DFT results

Compound & Symmetry & Functional & Remark & Result \\
\hline
Pb3C5 & Cm, No. 8 & DFT-PBEsol & doubtful: it includes the strain energy of another functional's geometry & formation energy 1.37 eV/atom \\
MnZn3SeTe3 & Amm2, No. 38 & DFT-PBEsol & - & hole mass (harmonic mean over directions) 0.198 m_e; largest spin moment on one atom 4.120 μB \\